When a (110)-oriented slab of Nb4Mo (t_film ≈ 10 Å, surface ∥ parent {310}_cubic) is calculated with PBEsol, the work function is 3.78 eV. We ran r2SCAN on a (100) film of Pt2AgZn2 (about 7 Å thick (on the ordered crystal's own axes), with Rh for the outermost Pt) and found that its work function is 4.49 eV. When the LaAgZn2(100) surface (Pnma, orthorhombic) (thickness t = 10.5 Å) is calculated with r2SCAN, the work function is 3.16 eV. We ran HSE06 on the Ba2CuO4(001) surface (I4/mmm, tetragonal) (thickness t = 19.1 Å) (remark: doubtful) and found that its work function is 3.55 eV. We ran HSE06 on the (100) surface of CoGe2 (C2/m) (14.4 Å film) and found that its work function is 4.60 eV. When the Y3CuO(100) surface (Cmcm, orthorhombic) (thickness t = 7.1 Å) is calculated with HSE06, the work function is 2.72 eV. When the WRhNi6(100) surface (I4/mmm, tetragonal) (thickness t = 5.5 Å) is calculated with LDA (remark: doubtful), the work function is 4.97 eV. We ran r2SCAN on the BaAg2Al2(100) surface (P4/nmm, tetragonal) (thickness t = 6.9 Å) and found that its work function is 3.16 eV.